Simulation summary

1. NaLiReI6 (P312): PBEsol (remark: not the ground state; doubtful) hole conductivity effective mass (directional harmonic mean) 1.225 m0
2. NaAg11Sb4O16 (P2): r2SCAN hole conductivity effective mass (directional harmonic mean) 2.201 m0
3. Bi2InS4I (C2/m): LDA hole conductivity effective mass (directional harmonic mean) 0.761 m0
4. ZnHg2In3P3S3 (Cm): r2SCAN hole conductivity effective mass (directional harmonic mean) 0.207 m0, ΔH_mix relative to HgInPS (R3m) and ZnInPS (R3m) -5.347 meV per atom
5. KSrCaBiO5 (Imm2): PBEsol (remark: doubtful) hole conductivity effective mass (directional harmonic mean) 2.260 m0
6. BeZnCuGaSe4 (I-4): TASK hole conductivity effective mass (directional harmonic mean) 0.483 m0
7. Cs3RbNa2As2 (P3m1): r2SCAN (remark: doubtful) hole conductivity effective mass (directional harmonic mean) 2.524 m0
8. Mg2TiSiN4 (Pmn21): PBEsol hole conductivity effective mass (directional harmonic mean) 1.313 m0
9. Cs4H2FBr (Pmmm): r2SCAN (remark: doubtful) hole conductivity effective mass (directional harmonic mean) 0.911 m0
10. Ge4SSe2Te (Pm): rVV10 hole conductivity effective mass (directional harmonic mean) 0.527 m0, shear modulus (VRH average) 13.78 GPa, aggregate Young's modulus Y (VRH) 35.45 GPa, VRH Poisson's ratio 0.286
11. La2SeF2Cl2 (R-3m), ultrathin sheet, 1-layer-thick film: LDA hole conductivity effective mass (directional harmonic mean) 0.586 m0
12. Mg3La3Cu3As2P4 (Cm): HSE06 hole conductivity effective mass (directional harmonic mean) 0.331 m0, ΔH_mix relative to MgLaCuP2 (P3m1) and MgLaCuAs2 (P3m1) 2.464 meV per atom
13. AlGaSe3 (Cc): r2SCAN hole conductivity effective mass (directional harmonic mean) 0.549 m0, ΔH_mix relative to Ga2Se3 (I41md) and Al2Se3 (I41md) 2.489 meV per atom
14. BiMoN3 (C2/c): PBEsol hole conductivity effective mass (directional harmonic mean) 0.616 m0, optical transition energy (median) 3.455 eV
15. HfZrS2Se2 (Pm): optB88-vdW hole conductivity effective mass (directional harmonic mean) 0.310 m0
16. Mg2CdZnO4 (P3m1): r2SCAN hole conductivity effective mass (directional harmonic mean) 1.126 m0
17. Zn2PCl (I-42d): PBEsol+D3(BJ) hole conductivity effective mass (directional harmonic mean) 0.791 m0
18. TaNb3O10 (Pm): PBEsol (remark: doubtful) hole conductivity effective mass (directional harmonic mean) 4.780 m0
19. Ba7SrPb2Te10 (Amm2): r2SCAN hole conductivity effective mass (directional harmonic mean) 0.476 m0
20. Pb6Se5Te (P-3m1): rSCAN (remark: doubtful) hole conductivity effective mass (directional harmonic mean) 0.140 m0
21. SbVO4 (I41/a): LDA hole conductivity effective mass (directional harmonic mean) 0.843 m0
22. Ga2AlN2P (Imm2): r2SCAN hole conductivity effective mass (directional harmonic mean) 0.441 m0
23. Li2YLuS4 (I-4m2): HSE06 hole conductivity effective mass (directional harmonic mean) 0.570 m0, max. Γ phonon freq. (computed cell) 304.6 cm⁻¹, ΔH_mix relative to LiLuS2 (I41/amd) and LiYS2 (I41/amd) 1.128 meV per atom
24. CsRhSeS (R3m): HSE06 (remark: doubtful) hole conductivity effective mass (directional harmonic mean) 1.035 m0